We ran transition-state theory on RPBE with r²SCAN+rVV10's prefactor on a lone Mn ad-atom on Cu(110) (remark: the same calculation in r2SCAN+rVV10 missed its lab check on barriers; the prefactor is assumed, and may be tenfold off) and found that its rate per path of exchange with a surface atom (25 °C) is 1.3e+09 s⁻¹, its rate per path of exchange with a surface atom (100 °C) is 5.8e+09 s⁻¹, its rate per path of exchange with a surface atom (250 °C) is 3.1e+10 s⁻¹ and its rate per path of exchange with a surface atom (400 °C) is 7.7e+10 s⁻¹.